At the PBEsol ΔSCF on r2SCAN+rVV10 geometries level, a C atom (bonded to 3 H and N; one of 8 alike) of intact adsorbed Hf(NMe2)4 on amorphous HfO2 surface at a coverage of 6.7 OH per nm² (0.84 nm⁻² coverage) (remark: its lab check passed, but had no case like this; one small patch, and a learned potential made the glass; at best metastable, as a reacted form is lower; a bond of the surface opens) shows a BE(C 1s) relative to E_vac of the surface prior to adsorption (single-line experimental calibration) of 290.25 eV.
According to transition-state theory on rev-vdW-DF2//r2SCAN+rVV10, the ligand transfer F* + SnCl4 → Cl* + SnFCl3, which hands Cl to a top Zn atom (originally bonded to 4 F and 1 O) on (10-10) surface of fluorinated wurtzite-type ZnO, 11.9 F atoms/nm² (A = 1.34 nm² per surface cell) (remark: r2SCAN+rVV10 missed its lab check on barriers; a higher saddle may lie on the way; much of the barrier may be the way back from a partly reacted state; the products lie above the transition state; the surface is metastable, as it has a lower form) has a common logarithm of the reaction frequency per free site in s⁻¹ at 150 °C, gas supplied at 1 Torr of 0.2, a common logarithm of the reaction frequency per free site in s⁻¹ at 250 °C, gas supplied at 1 Torr of 0.3, a common logarithm of the reaction frequency per free site in s⁻¹ at 350 °C, gas supplied at 1 Torr of 0.3, a lg(k/s⁻¹) at 150 °C, reactant already adsorbed of 5.3, a lg(k/s⁻¹) at 250 °C, reactant already adsorbed of 6.6 and a lg(k/s⁻¹) at 350 °C, reactant already adsorbed of 7.6.
At the DFT (r2SCAN) level, interstitial Ru in amorphous Ga2O3 (E_F halfway between the valence and conduction band edges) (remark: not checked against measurements; a learned potential made the glass) shows a ground-state charge state of 3 e.
At the scalar-relativistic MP2 level, a pair of neutral O and Ag atoms in vacuum (lowest state found, E(AB) − E(A) − E(B)) (remark: not checked against measurements) shows an interaction potential at an internuclear distance of 1.8 Å of -1.566 eV.
At the scalar-relativistic r2SCAN level, a pair of neutral H and Ni atoms in vacuum (lowest state found, E(AB) − E(A) − E(B)) (remark: not checked against measurements) shows an interaction potential at an internuclear distance of 1.2 Å of -2.267 eV.
At the HSE06 on r2SCAN geometries level, an O atom (bonded to 1 In, 1 Ga and 1 Zn at 1.85 to 2.21 Å) in amorphous InGaZnO4 of low density (5.24 g/cm³) (defect-free, quenched sample 6) (remark: such values missed their lab check; a learned potential made the glass) shows a nuclear quadrupole coupling constant C_Q of ¹⁷O of 5.07 MHz.
According to scalar-relativistic r2SCAN, a pair of neutral Be and Hg atoms in vacuum (lowest state found, E(AB) − E(A) − E(B)) (remark: not checked against measurements) has an interaction potential at an internuclear distance of 1.6 Å of 4.350 eV, an interaction potential at an internuclear distance of 1.8 Å of 1.842 eV, an interaction potential at an internuclear distance of 2 Å of 0.664 eV, an interaction potential at an internuclear distance of 2.2 Å of 0.134 eV, an interaction potential at an internuclear distance of 2.4 Å of -0.082 eV and an interaction potential at an internuclear distance of 2.6 Å of -0.153 eV.
According to ωB97X-D3(BJ), gaseous Fe(PF3)2⁻ (quartet, anion of: bis(trifluorophosphine)iron) has a charge on the Fe atom from Hirshfeld population analysis (HPA) of -0.38 e, a Hirshfeld charge on each trifluorophosphine ligand of -0.31 e, a Hirshfeld spin population on the Fe atom of 3.17 and a Hirshfeld spin population on each trifluorophosphine ligand of -0.08.
At the ωB97X-D3(BJ) level, the reactant-side complex on the gas-phase pathway from MoF6 + cyclo[NHSiH2NHSiH2] to Mo(NHSiH2NHSiH2F)F5 (singlet; second reactant: a molecular model of a silazane ring of two Si; surface modeled: silicon nitride) shows a Si–F distance (bond formed in the reaction) of 2.86 Å and a Mayer bond order of the new Si–F bond made by the reaction of 0.02.
According to ωB97M-V/SMD//B3LYP-D4 with no outer waters, the neutral complex [GeF2(OH)2(H2O)2] in water (singlet state, octahedral geometry) has a Ge-F bond order (Wiberg) of 0.54, a Wiberg bond index (WBI) between Ge and the hydroxo ligand of 0.70 and a Wiberg bond index for Ge–O(aqua) of 0.32.
At the DFT (r2SCAN) level, H interstitial in an amorphous Ga-Zn mixed oxide (Ga:Zn = 1:2 by moles of metal) (charge -1, hydroxyl O bonded to Ga at 1.94 Å and Zn at 2.10 and 2.12 Å, next O at 2.02 Å from H) (remark: a learned potential made the glass; this method's wavenumbers just missed their lab check) shows a calculated harmonic O-H stretch frequency of 3451 1/cm, an interatomic distance of the O–H bond of 0.981 Å and a H Bader charge of 0.61 e.
According to PBE0-D3(BJ)//ωB97X-D3(BJ), the gas-phase dissociative electron attachment e⁻ + SnH2(OH)2 → SnH2(OH) + OH⁻ (remark: not checked against measurements) has a 0 K thermochemical limit for the reaction of 2.22 eV.
At the r2SCAN ΔSCF on HSE06 geometries level, a Si atom (bonded to 3 Si at 2.30 to 2.36 Å; 0.0 Å from the defect's centre; 1.8 Å into the Si from the interface) at a Si dangling bond (backed by three Si, a centre of the Pb family) (charge -1; 1.8 Å into the Si from the interface) in a stack of SiO2 on Si(110) (model 2) (remark: atoms' shifts narrowly missed their lab check; one small model of the interface; the frozen core made Si's shifts 12% too large in test molecules) shows a Si 2p core-level shift relative to the mean binding energy inside defect-free Si of -1.49 eV.
According to scalar-relativistic ωB97M-V, a pair of neutral Ca and Mn atoms in vacuum (lowest state found, E(AB) − E(A) − E(B)) (remark: not checked against measurements) has an interaction potential at an internuclear distance of 0.2 Å of 9480.6 eV, an interaction potential at an internuclear distance of 0.25 Å of 5916.6 eV, an interaction potential at an internuclear distance of 0.3 Å of 3839.4 eV, an interaction potential at an internuclear distance of 0.35 Å of 2571.8 eV, an interaction potential at an internuclear distance of 0.4 Å of 1789.0 eV and an interaction potential at an internuclear distance of 0.45 Å of 1292.8 eV.
At the DD-RSH-CAM level, an erbium substitutional in diamond (carbon) shows a distance between Er and its nearest neighbor C in the +2 charge state of 1.91 Å, a Δr(Er) from the lattice site, q = +2 of 0.39 Å, a distance between Er and its nearest neighbor C in the +1 charge state of 1.88 Å, a Δr(Er) from the lattice site, q = +1 of 0.44 Å, a distance between Er and its nearest neighbor C in the 0 charge state of 1.92 Å and a Δr(Er) from the lattice site, q = 0 of 0.31 Å.
At the r2SCAN+rVV10 level, the reaction Si-CH3 + H2O → Si-OH + CH4 of one molecule with one Si-CH3 bond in Si27C18O45H54 model of porous organosilicate glass (SiCOH) with two methyls for every three silicon atoms (site selected as typical, Si–C distance 1.84 Å, first shell of 3 O and 1 C for the attacked Si, 3 H and 1 Si for the leaving C, Si–C–neighbor angles 110°, 111°, 111°) (remark: this method missed its lab check on reaction energies; the glass is a bond-switching model) shows a ΔE_r (free gas + empty glass → reacted glass + free gaseous byproduct, < 0 if favorable) of -1.14 eV.
At the B2GP-PLYP-D3(BJ)//ωB97X-D3(BJ) level, the gas-phase dissociative ionization e⁻ + GeMe2(NH2) → GeMe(NH2) + CH3⁺ + 2 e⁻ (remark: not checked against measurements) shows a 0 K thermochemical limit for the reaction of 11.23 eV.
According to transition-state theory on ωB97M-V//r2SCAN+rVV10, the reaction Mo(CO)6 → Mo(CO)5* + CO at a full inhibitor layer of butyl(dimethylamino)dimethylsilane (bound by SiMe2(nBu)(NMe2) + H* → SiC6H15* + C2H7N; 2.1 per nm²) on a-SiO2 with a surface OH coverage of 4.1 per nm² (10 Pa gas pressure, 1.45 nm² cell) (remark: not checked against measurements; one patch of a glass that a learned potential made; the slab has a lower form; with estimated vibrations) has a log10 of the net rate per site in s⁻¹ at 150 °C, ignoring competing reactions of -13.1, a log10 of the net rate per site in s⁻¹ at 250 °C, ignoring competing reactions of -10.7 and a log10 of the net rate per site in s⁻¹ at 350 °C, ignoring competing reactions of -9.0.
According to rev-vdW-DF2, the dissociation of Ta(NH2)Br5* into Ta(NH)Br5* and H* on N-terminated ε-TaN(10-11) (remark: a lower path, on which other bonds change too, may exist; the barrier may be far too high, as the path may not begin at the reactant's lowest pose) has a TS N···H distance (bond cleavage) of 1.26 Å, a magnitude of the TS imaginary frequency with the slab atoms held fixed of 1216 1/cm, a net Bader charge of the adsorbate at the transition state of -0.91 e and a ΔE_ZPE‡ for the forward reaction of -0.11 eV.
According to r2SCAN+rVV10, benzene adsorbed on Si(100)-(2×1), with one Cl on each dimer atom (0.85 intact molecules per nm²) (remark: not checked against measurements) has an adsorption energy, defined as E(adsorbate/surface) − E(surface) − E(free adsorbate) of -0.29 eV.
According to ωB97M-V//ωB97X-D3(BJ), gaseous Fe(CO)3(OH2)⁺ (cation of: aquatricarbonyliron) (remark: a ground state's spin is unsure) has a lowest-energy spin multiplicity of 4.
According to RPBE ΔSCF on r2SCAN+rVV10 geometries, a surface Ru atom (bonded to 6 Al and 4 Ru, and to Cl of the adsorbate; level with the adsorbate-free surface's top heavy atom; one of 2 alike) beside reacted ClF3 (split into Cl (on Al and Ru), F (on Al and Ru) and 2 × F (on Al)) on bare RuAl (110) substrate (1.00 nm⁻² coverage) (remark: its lab check passed, but had no case like this; other products may be lower) has a binding energy offset of the ruthenium 3d5/2 photoemission peak from the substrate's own peak of -0.13 eV.
At the PBEsol with a finer k-mesh on r2SCAN+rVV10 geometries level, a T-phase (P4mm) KNbO3 (001) layer between two grounded Pd (001) contacts (17 cation planes thick, ending in KO, fcc Pd strained to fit the film, abrupt single-domain model) (remark: the same calculation in HSE06 missed its lab check) shows an electron Schottky barrier height with polarization pointing away from the interface of 1.25 eV, an electron barrier Φ_e at the interface with positive bound polarization charge of 0.54 eV, an E_F − E_V at the interface that the polarisation points away from of 0.29 eV and a p-type SBH (polarization into the interface) of 1.00 eV.
At the DFT-PBEsol level, Mg and Zr co-doped wurtzite GaN (16.7% and 16.7% of cation sites, respectively) ((0001) film, -2% biaxial strain, one Ga32Mg8Zr8N48 SQS, single-domain) (remark: the same calculation in r2SCAN+rVV10 missed its lab check) shows an out-of-plane d33,f of a substrate-clamped film of 4.35 pm/V.